First-principles data

r2SCAN meta-GGA run on Sc7Co2Te2(011) surface (space group Imm2, No. 44) (remark: on the second side of (011), next to Co and Sc) finished: r2SCAN dissociative adsorption energy of H2 (adjacent fragments) = -1.36 eV
r2SCAN meta-GGA run on ZrNb5C5 (space group C2/m, No. 12) finished: calculated density = 7.47 g/cm^3, formation energy with respect to competing phases = 48 meV atom⁻¹, cohesive energy (E_coh) = 7.60 eV/atom, density of states at the Fermi level = 0.33 per eV per atom